Calculated properties

compound, space group, system, functional, remark, result, experiment
tetragonal TaO2 (110) surface, I41/a, 6.8 Å thick film, DFT-HSE06, doubtful: it includes the strain energy of another functional's geometry, surface energy 0.87 J/m2, -
tetragonal Ta2ZrHfSi2, I4mm, -, DFT-HSE06, -, density of states within about 0.2 eV of the Fermi level 0.353 states/eV per atom, -
orthorhombic Mo3W2Ta3 (100) surface, Immm, 8.0 Å thick film, r2SCAN+SOC, doubtful: it includes the strain energy of another functional's geometry, surface energy 3.70 J/m2, -
trigonal Ni3PdPt2, P3m1, -, DFT-r2SCAN, -, density of states within about 0.2 eV of the Fermi level 0.884 states/eV per atom; spin polarisation near the Fermi level -61.98 %; largest spin moment on one atom 1.045 μB, -
tetragonal InPd2Yb2, P4/mbm, "Cd atom occupying an In lattice site (Cd_In), sublattice concentration 1/6", r2SCAN-L, doubtful, density of states within about 0.4 eV of the Fermi level 0.360 states/eV per atom, -
orthorhombic NiCo2Rb2S4, Fmmm, -, r2SCAN+rVV10, -, net magnetic moment 0.22 μB/atom, -
rhombohedral In3Se4, R-3m, "Pt atom occupying an In lattice site (Pt_In) (6-fold site), sublattice concentration 1/12", DFT-r2SCAN, -, density of states within about 0.4 eV of the Fermi level 0.144 states/eV per atom, -
PdGeS, Pca21, -, DFT-r2SCAN, -, volume 17.3 Å³/atom, -
monoclinic Ca3SrCdO5, Cm, -, PBEsol+D3, doubtful: it includes the strain energy of another functional's geometry, formation energy -2.79 eV/atom, -
tetragonal Np (100) surface, P4/nmm, 6.8 Å thick film, DFT-HSE06, -, calculated band gap 0.00 eV, "bulk Np (β, P4/nmm): band gap 0 eV (metallic, no gap)"
orthorhombic TiZrMgO5, Cmc21, "Sc atom occupying a Ti lattice site (Sc_Ti), sublattice concentration 1/6", DFT-PBEsol, -, net spin moment of the cell 1 μB; largest spin moment on one atom 0.319 μB, -
orthorhombic Ti6ZrHfN8, Fmmm, -, DFT (LDA), doubtful: it includes the strain energy of another functional's geometry, formation energy -2.14 eV/atom, -
tetragonal Mo6W (101) surface, I4/mmm, 9.3 Å thick film, DFT-HSE06, -, density of states within about 0.2 eV of the Fermi level 0.594 states/eV per atom, -
hexagonal PdTe (10-10) surface, -, 3.6 Å thick film, DFT-r2SCAN, -, surface energy 0.36 J/m2, -
Zr6RuS, P-1, -, PBEsol+SOC, -, density of states within about 0.4 eV of the Fermi level 0.782 states/eV per atom, -
monoclinic SiGeS4, P21, -, DFT-r2SCAN, -, mean electron effective mass 0.97 m_e, -